First-principles data

formula & symmetry & case & functional & remark & volume [Å³/atom] \\
\hline
GeSi2N4 & R3m & (11-20)-plane biaxial strain: +2.4% & DFT (LDA) & - & 9 \\
MoNbN2 & P-6m2 & at a pressure of 7.5 GPa & DFT (PBEsol) & - & 10 \\
ordered Ga0.2Al0.8As & Imm2 & - & DFT (LDA) & - & 23 \\
Fe4Ni & R-3m & at 6 GPa & DFT (r2SCAN) & doubtful & 11 \\